First-principles data

Calculations on NH3 adsorbed at the bare (001) face of monoclinic ZrO2 (0.93 intact molecules per nm²) with r2SCAN+rVV10 (remark: the surface is metastable, as it has a lower form) yield a shortest N-Zr bond length between adsorbate and surface of 2.39 angstrom, a shortest N-H···O hydrogen bond length, from adsorbate H to acceptor O of 2.15 angstrom and a largest change in d(N–H) from the free to the adsorbed molecule of 0.010 angstrom.